crystal  symmetry  method  shear elastic modulus [GPa]  Young modulus [GPa]
Co2CuGe2  P3m1, No. 156  r2SCAN meta-GGA  69  180
SrAlSi5O2N7  P1, No. 1  r2SCAN meta-GGA  75  193
Cu4ZrSe4  P-43m, No. 215  r2SCAN meta-GGA  31  80
In4Sn3O12  P-1, No. 2  r2SCAN+rVV10  70  188
MgCdZn2Te4  I-42m  r2SCAN+rVV10  18  47.1
GeAs4Se8  F-43m, No. 216  r2SCAN+rVV10  6  18
Ca3AsBr3  Pm-3m, No. 221  r2SCAN meta-GGA  26  63
Y3VO6  Cmc21  r2SCAN+U  64  167
KZnAsO4  I-4, No. 82  r2SCAN meta-GGA  11  30
hexagonal GeSb4Te7  P-3m1  r2SCAN+D4  21  52
Ru3IrO8  Immm, No. 71  r2SCAN meta-GGA  108  285
Ba2CaMoO6  Fm-3m  r2SCAN meta-GGA  69  173
Sr3Fe2O5Br2  I4/mmm, No. 139  r2SCAN+U+rVV10  38  94
TbCrO3  Pnma  r2SCAN meta-GGA  105  271
AgInI4  I-4, No. 82  r2SCAN+rVV10  6  15
Li2AcIn  Fm-3m, No. 225  r2SCAN+rVV10  21  53
TiFeGe  P-62m, No. 189  r2SCAN meta-GGA  78  199
CaNiSi2O6  C2/c, No. 15  r2SCAN+U  70  176
NaAlP  P-3m1, No. 164  r2SCAN meta-GGA  16  39
Rb2NaGaF6  Fm-3m, No. 225  r2SCAN meta-GGA  29  73
HfIrZn  Cmcm, No. 63  r2SCAN meta-GGA  79  206
Ca2CrNbO6  P2_1/c, No. 14  r2SCAN meta-GGA  104  262
Li6O(AsO4)Br  F-43m, No. 216  r2SCAN meta-GGA  34  86
CoZnGa  P4/nmm, No. 129  r2SCAN meta-GGA  48  130